compound & space group & theory & strongest hopping in the frontier d bands [eV] & spread of the frontier d orbitals' levels [eV] & width of the frontier d band [eV] & dimensions in which the strong hoppings join the ions \\
\hline
CuSe₂O₅ & C2/c & PBEsol & 0.164 & 0.00 & 0.86 & 1 \\
eriochalcite (CuCl₂·2H₂O) & - & PBEsol & 0.045 & 0.00 & 0.33 & 1 \\